Computed values

[GW (G0W0 from r2SCAN)] SSe2 [P2_1, No. 4], substitutional As on the Se site (site 2 of 2), 1 in 24 (remark: doubtful): theoretical widest band gap in the vicinity of the Fermi level = 1.219 eV
[PBEsol] stannite CdCu2SiTe4, substitutional Cr on the Cd site, 1 in 4: theoretical energy gap between occupied and unoccupied states = 0.000 eV
[PBEsol] AsBa2BiCd [Cmc2_1, No. 36], substitutional Ge on the As site, 1 in 6 (remark: doubtful): total magnetization of the cell = 0.464 μ_B, maximum local spin moment = 0.104 μ_B
[SevenNet-l3i5 (machine-learned potential)] CoAl7 [P2/m]: Hill-averaged shear modulus GH = 26.42 GPa, Hill-averaged Young's modulus = 71.82 GPa, polycrystalline Poisson's ratio ν (Hill average) = 0.359
[PBEsol] CoAl3 [P63/mmc], (0001) surface, 3.7 Å film: density of states N(E) averaged over approximately EF ± 0.2 eV = 0.817 states/eV per atom, spin polarization near the Fermi level = 55.75 %, maximum local spin moment = 0.431 μ_B
[PBEsol] Pd3PtNi4Ge2Ti2 [I4mm] (remark: doubtful: the cell and its end members may not have kept one structure): energy relative to the composition-weighted average of Pd2Ni2GeTi and Pt2Ni2GeTi in their P4mm forms = -20.62 meV/atom
[vdW-DF-C09] In2N3Sc [Immm, No. 71], neutral Sc on the In site, 30-atom cell, from the pure elements (remark: doubtful: it includes the strain energy of another functional's geometry): formation energy = -4.80 eV
[SCAN+rVV10] MgPSn, slab model of the (10-11) surface, about 8 Å thick (on the ordered crystal's own axes), with Si for the outermost Sn: density of states N(E) averaged over approximately EF ± 0.2 eV = 0.468 states/eV per atom
[PBEsol] Cu2STe [I-42d], neutral S vacancy, 32-atom cell: density of states N(E) averaged over approximately EF ± 0.4 eV = 0.617 states/eV per atom
[HSE06] SrAl3Si [I4mm], neutral Si vacancy, 45-atom cell: density of states N(E) averaged over approximately EF ± 0.4 eV = 0.290 states/eV per atom
[r2SCAN+SOC] CuPt2Y [I4/mmm, No. 139], substitutional Ta on the Y site, 1 in 8 (remark: doubtful): substitution energy = 0.61 eV
[r2SCAN+rVV10] Fe7NiB4 [Amm2], neutral B vacancy, 36-atom cell: density of states N(E) averaged over approximately EF ± 0.4 eV = 0.494 states/eV per atom, spin polarization near the Fermi level = -41.93 %, total magnetization of the cell = 51.27 μ_B, maximum local spin moment = 2.831 μ_B
[N12] Re6SiTa5 [Cmmm, No. 65]: atomic volume = 15.5 Å3/atom
[DD-r2SCANH] titanite-type CaGe2O5 [C2/c, No. 15], substitutional Ni on the Ge site (6-fold site), 1 in 8: theoretical widest band gap in the vicinity of the Fermi level = 3.800 eV, theoretical energy gap between occupied and unoccupied states = 3.800 eV
[SevenNet-0 (machine-learned potential)] Ga2In3MgO8 [Imm2, No. 44]: speed of sound (shear waves, polycrystal) = 2.669 km s⁻¹, θD from elastic constants = 382.2 K
[SevenNet-0 (machine-learned potential)] GaNbZr [I4/mmm, No. 139]: lowest ω_opt(Γ) (< 0 if imaginary) = 79.15 cm-1
[PET-OMat-S (machine-learned potential)] Ca2IrRhZn4 [Amm2, No. 38]: Hill-averaged shear modulus GH = 23.74 GPa, Hill-averaged Young's modulus = 60.29 GPa, highest Gamma-point phonon wavenumber of the calculated cell = 202.8 cm-1, polycrystalline Poisson's ratio ν (Hill average) = 0.270, aggregate compressional wave velocity VP = 3.320 km s⁻¹, speed of sound (shear waves, polycrystal) = 1.864 km s⁻¹
[r2SCAN+SOC] Zr6MnSn2 [P-62m], neutral Zr-on-Sn antisite, 27-atom cell: density of states N(E) averaged over approximately EF ± 0.4 eV = 1.020 states/eV per atom
[HSE12+SOC] ISbZn [Cmcm, No. 63], isolated sheet, 2 layers: ionization potential = 5.32 eV
[mBEEF] CdPb2Se3 (10-10) [P-3m1, No. 164], 14.6 Å film (remark: doubtful: it includes the strain energy of another functional's geometry): surface energy γ = 0.27 J m⁻²
[r²SCAN] RuIrNi2Al4 [R-3m], (11-20) surface, 10.4 Å film (remark: doubtful): density of states N(E) averaged over approximately EF ± 0.2 eV = 0.436 states/eV per atom
[r²SCAN] CuGaHfSc (110) [F-43m, No. 216], 4.6 Å film: theoretical band gap = 0.00 eV
[r²SCAN] ordered MoSe1.5Te0.5 [R3m, No. 160], neutral Mo on the Te site, 24-atom cell: total magnetization of the cell = 2 μ_B, maximum local spin moment = 1.896 μ_B
[r²SCAN] BaNi2O8P2 [R-3, No. 148], substitutional Si on the P site, 1 in 8 (remark: not the ground state): total magnetization of the cell = 15 μ_B, maximum local spin moment = 1.676 μ_B
[r²SCAN] BaGe3Pt [I4mm, No. 107], substitutional Cu on the Pt site, 1 in 5: density of states N(E) averaged over approximately EF ± 0.4 eV = 0.319 states/eV per atom
[HISS] GeNiPt5Si2 (100) [I-4m2, No. 119], 7.8 Å film (remark: doubtful): density of states N(E) averaged over approximately EF ± 0.2 eV = 0.281 states/eV per atom
[PBEsol+DMFT] Li3Ni2O6Sb (010) [C2/m, No. 12], 8.9 Å film: largest screened d-shell local moment in the paramagnetic phase = 1.882 μ_B, max. d-shell μ_inst = 1.915 μ_B
[PBEsol] AgPd5Zn4 [P4/mmm, No. 123]: enthalpy of formation = -0.49 eV atom⁻¹
[HSE06] BaLaNiRuO6 [I-4]: atomic volume = 12.5 Å3/atom
[r2SCAN+rVV10] BrMnSbSe2 (010) [Pnma, No. 62], 7.9 Å film (remark: not the ground state): theoretical band gap = 1.48 eV
[vdW-DF2] CdGa2GeO6 [C2/c], (001) surface, 5.2 Å film: CBM depth below vacuum = 5.70 eV
[r²SCAN] Ir5Ta4Zn [P4/mmm, No. 123]: theoretical band gap = 0.00 eV